DFT results

amorphous ternary oxide containing gallium and zinc in a mole ratio of 5 to 1, O atom (bonded to 3 Ga; 3.10 Å from the defect) at an O vacancy holding one H (charge -1; as H on metal; the missing O was bonded to 3 Ga; nearest metals Ga at 1.5 Å, Ga at 1.7 Å, Ga at 2.1 Å, Ga at 3.2 Å and Ga at 3.4 Å)
functional: LAK on r²SCAN geometries
remark: such values missed their lab check; a learned potential made the glass; metals trap two of the electrons, and in HSE06 such forms are almost never as stable as charge +1
nuclear quadrupole coupling constant C_Q of ¹⁷O: 5.62 MHz